HSE06 gives HfIr3 (Pm-3m) (+0.75% shear strain between [001] and [110]) (remark: without LO-TO splitting) a highest zone-center phonon frequency of 180 cm⁻¹. r2SCAN predicts that MgTe (P4₂/mnm) (remark: without LO-TO splitting) has a highest zone-center phonon frequency of 277 cm⁻¹. PBEsol predicts that In₃AlSe₆ (R3) (on the lattice of In3AlS6) (remark: without LO-TO splitting) has a highest zone-center phonon frequency of 366 cm⁻¹. r2SCAN gives CaYSeS (R3m) (+1.2% shear strain between [0001] and [1-100]) (remark: without LO-TO splitting) a highest zone-center phonon frequency of 280 cm⁻¹. PBEsol gives chalcopyrite CdSiP₂ (remark: without LO-TO splitting) a highest zone-center phonon frequency of 476 cm⁻¹. optB88-vdW gives VIr₂Rh (P4/mmm) (-1% biaxial strain in the (110) plane) (remark: without LO-TO splitting) a highest zone-center phonon frequency of 226 cm⁻¹. PBEsol gives Ti₂GaSb₃ (P-4m2) (remark: without LO-TO splitting) a highest zone-center phonon frequency of 260 cm⁻¹. GFN1-xTB (tight binding) predicts that Ga₃AlSbAs₃ (Pm) (remark: without LO-TO splitting) has a highest zone-center phonon frequency of 308 cm⁻¹. HSE06 gives NaMgAu2In2 (P-3m1) (remark: without LO-TO splitting) a highest zone-center phonon frequency of 231 cm⁻¹. GFN1-xTB (tight binding) gives cubic TiS₂ (Fd-3m) (+6.75% shear strain between [110] and [001]) (remark: without LO-TO splitting) a highest zone-center phonon frequency of 348 cm⁻¹. r2SCAN gives Nb₄Ni (C2/m) (on the lattice of Nb4Pd) (remark: without LO-TO splitting) a highest zone-center phonon frequency of 210 cm⁻¹. r2SCAN predicts that MgCN2 (R-3m) (-1% uniaxial strain along [11-20]) (remark: without LO-TO splitting) has a highest zone-center phonon frequency of 2180 cm⁻¹.